{"formula": "scheelite-type calcium molybdate", "case": "(001) in-plane biaxial strain of +1%", "xc": "r2SCAN meta-GGA", "unit cell dimension a [Å]": 5.279, "cell parameter along the c axis [Å]": 11.30, "mass per unit volume [g/cc]": 4.221, "mean NN distance [Å]": 1.888, "minimum first-shell coordination distance d_min of Ca [Å]": 2.438, "maximum first-shell bond length around calcium [Å]": 2.498, "measured": "unstrained CaMoO4 (I41/a): a = 5.23, c = 11.44 Å; unstrained CaMoO4 (tetragonal, I41/a): density = 4.255 g/cm³ (X-ray density)"}